Ac₃NaSe₄ [Cmmm, no. 65], element: Na by r²SCAN+rVV10 -> field gradient Vzz at Na -0.05 10²¹ V/m², asymmetry η of the gradient at Na 0.00, quadrupole coupling of ²³Na 0.12 MHz, quadrupole resonance frequency of ²³Na 0.06 MHz
Ga₂Ge₂O₇ [P2₁/c, no. 14] by HSE -> calculated least direct gap 4.55 eV, calculated band gap with spin-orbit coupling 4.55 eV
Zr₄InN₃ [P6₃/mmc, no. 194] by r²SCAN with the coupling to phonons -> Sommerfeld coefficient γ in r2SCAN, with any correction for spin-orbit coupling 6.82 mJ/(mol K²)
Ga₃Co₈Fe₄Ge [R3̄m, no. 166] by r²SCAN -> shear modulus 105 GPa, Young's modulus 269 GPa
InBiTe [Pnma, no. 62] by r²SCAN -> volume 36.2 Å³/atom
ZnSc2S4 [Fd-3m] by a model fitted to full electron-phonon transport (PBEsol, on bands fitted to HSE06's, with spin-orbit coupling) -> best power factor with holes, as a mean over directions, by a model fitted to full matrix elements 7.9 μW/(cm K²)
GaMnNi₂ [I4/mmm, no. 139] by r²SCAN -> largest atomic moment 3.62 μB, magnetisation 1.15 T, size of the spin polarisation at Fermi level 2 %, lead of parallel spins over the best other order 59 meV per magnetic atom; vs experimental value: GaMnNi2 (14M martensite): saturation magnetisation = 0.603 T (nominal composition); GaMnNi2 (L2_1, Fm-3m): ordered moment = 3.86 μB (for Mn)
Ga₄GeAs₂Te [I4̄2m, no. 121] by Boltzmann equation in r²SCAN+rVV10 -> share of the lattice thermal conductivity that is tunnelling between modes at 300 K by the Boltzmann equation in r2SCAN 0.72 %, ratio of the best direction's lattice thermal conductivity to the worst's at 300 K by the Boltzmann equation in r2SCAN 1.14, lattice thermal conductivity in its worst direction at 300 K by the Boltzmann equation in r2SCAN 15.29 W/(m K), mean width of the phonons, as a share of their frequency, at 300 K by the Boltzmann equation in r2SCAN 0.68 %, mean lattice thermal conductivity at 300 K by the Boltzmann equation in r2SCAN 16.71 W/(m K)